Calculated properties

Calculations on Cs2NaYbCl6 (space group Fm-3m) (+2.4% biaxial strain in the (001) plane, other dimensions held) with rSCAN yield a m_e* of 0.40 m_0.